Calculated properties

Task: estimate the HSE06-D3(BJ)//r2SCAN+rVV10 with a ωB97M-V cluster correction result for the reaction O-H* + Ge(OEt)4 → O-Ge(OEt)3* + EtOH (first ligand exchange) on α-cristobalite SiO2(101) with a single-silanol density of 4.9 nm⁻² (1.63 nm² supercell) (remark: r2SCAN+rVV10 missed its lab check on barriers).
Answer: barrier height ΔE‡ referenced to the adsorbed reactant state 0.99 eV and TS energy relative to isolated reactants -0.39 eV